First-principles data

With DFT-r2SCAN, we obtain for Al₂C₂Nb₃Zr (P3m1, no. 156) a modulus of rigidity of 116 GPa, a Young's modulus of elasticity of 283 GPa, a Poisson coefficient of 0.22, a D_calc of 6.13 g/cm^3, a bulk modulus of elasticity of 171 GPa and a universal elastic anisotropy (A_U) of 0.09.